Computed values

C-doped InAlP2 (P4̅m2), 6.25% C_P, 1.4×10²¹ cm⁻³, ordered alloy, periodic array of neutral dopants, at the undoped r2SCAN lattice, no spin-orbit coupling
functional: HSE06 on r²SCAN geometries
remark: not checked against measurements
doping-induced shift of the lowest level of the split conduction band edge: 0.004 eV
spectral weight of the lowest CBM-derived level: 72 %
doping-induced shift of the second-lowest level of the split conduction band edge: 0.205 eV
CB-edge spectral weight in the 2nd-lowest split level: 17 %
energy change from undoped to doped crystal for the third-lowest sublevel of the conduction band minimum: 0.478 eV
spectral weight of the third-lowest split conduction-band-edge level: 10 %

P3̅m1 HfS2 with V at 3.1×10²⁰ cm⁻³ on 2.08% of Hf sites, bulk layered crystal, periodic array of neutral dopants, at the undoped r2SCAN+rVV10 lattice, no spin-orbit coupling
functional: r²SCAN on r²SCAN+rVV10 geometries
remark: not checked against measurements
doping-induced energy shift of the lowest sublevel of the split minority-spin conduction band minimum: -0.214 eV
spectral wt. (lowest CB-edge sublevel, minority spin): 15 %
ΔE on doping, 2nd-lowest split CBM level (minority spin): 0.024 eV
share of the conduction-band-edge spectral weight in its second-lowest split component (minority spin): 80 %